| Crystal | Space group | Case | Theory | Remark | Elastic strain energy [meV atom⁻¹] | Average of the two in-plane principal stresses (tension taken as positive) [GPa] |
|---|---|---|---|---|---|---|
| InGa2N2As | Imm2, No. 44 | -1.5% biaxial strain in the (001) plane | MACE-MPA-0 (machine-learned potential) | doubtful: it relaxed to a cell whose proportions differ from the given one's by over 8% | 1.806 | -1.175 |